Simulation summary

According to DFT-r2SCAN, a Ga atom (bonded to 5 O; 2.53 Å from the defect) at interstitial H (charge +1; as a hydroxyl; nearest metals Ga at 2.4 Å, Ga at 2.5 Å, Ga at 2.9 Å, Ga at 3.0 Å and Ga at 3.0 Å) in amorphous Ga-Zn oxide (Ga:Zn = 5:1) (remark: not checked against measurements; a learned potential made the glass; without the cell's charged background, about 0.2 eV higher per unit of positive charge; with the core hole its sign may differ) has an initial-state contribution to the Ga 1s binding energy shift from the average over Ga atoms in the defect-free film of 0.21 eV and a ΔE$_B$(Ga 1s, initial state) with respect to the same site in the defect-free cell of 0.25 eV.